| crystal | space group | system | functional | remark | WF [eV] |
|---|---|---|---|---|---|
| MoW2Nb2Ta | No. 65 | (100) face, film thickness 9.6 Å | r²SCAN | - | 3.83 |
| Ta2La3N6 | - | film, in (101) orientation,, thickness ~12 Å, Cr replacing the outermost Ta atoms | GGA-PBEsol | - | 3.26 |
| InPdPtY | - | film, in (110) orientation,, thickness ~12 Å, Cd replacing the outermost In atoms | r²SCAN | - | 3.63 |
| Cu5Pd6Ge | - | film, in (010) orientation,, roughly 13 angstroms thick, using the ordered phase's crystallographic axes, outermost copper atoms replaced by silver | HSE | - | 4.53 |
| RhMn4Ta5 | No. 123 | (110) face, film thickness 8.5 Å | GGA-PBEsol | - | 4.66 |
| Ag2TbSi2 | No. 139 | (100) face, film thickness 4.1 Å | GGA-PBEsol | - | 4.07 |
| InCu3Ag | No. 2 | (001) face, film thickness 12.1 Å | LDA | - | 4.52 |
| AlWTaTi | No. 216 | (110) face, film thickness 9.0 Å | GGA-PBEsol | - | 4.65 |
| AuZr4As | No. 124 | (101) face, film thickness 6.3 Å | LDA | - | 3.36 |
| IrV9 | No. 12 | (100) face, film thickness 12.0 Å | GGA-PBEsol | - | 3.89 |
| La3BiS2 | P-3m1 | (11-20) surface, 8.6 Å film | HSE | - | 2.76 |
| Ga2PdSc3 | - | film, in (101) orientation,, roughly 9 Å in thickness, a {310} face of the cubic parent, outermost gallium substituted with aluminum | vdW-DF-cx | - | 2.96 |
| Au2Zr3Hf | No. 99 | (110) face, film thickness 6.9 Å | GGA-PBEsol | - | 3.85 |
| Y4SiAs2Se | No. 119 | (100) face, film thickness 11.5 Å | r²SCAN | - | 3.84 |
| Fe2Co | I4/mmm | (110) surface, 7.9 Å film | HSE | doubtful: the cells may be in different spin or electronic states, so their differences needn't come from the stated change | 4.75 |
| Sc2Pd4ZnIn | R-3m | (10-10) surface, 6.5 Å film | GGA-PBEsol | - | 3.81 |